Formula  System  Functional  Remark  Intrinsic-atomic-orbital (IAO) charge of Ga (ground state) [e]
SiO2 film on the GaN(1-100) substrate  Ga atom (bonded to 3 N at 2.00 to 2.01 Å; 0.0 Å from the defect's centre; 0.7 Å into the GaN from the interface) at a Ga dangling bond (backed by three N) (charge 0; spin moment 1 μB; 0.7 Å into the GaN from the interface) in a stack  HSE06  one small model of the interface  0.59